CaSiN2 (space group I-42d) / G0W0 with the Bethe-Salpeter equation (from r²SCAN) (remark: estimated for the indirect exciton, with the direct one at 5.82 eV) / calculated optical band gap (G0W0-BSE) 5.58 eV [lab value: CaSiN2 (orthorhombic, Pbca): optical gap 4.16 eV (approximate value, diffuse reflection spectrum)]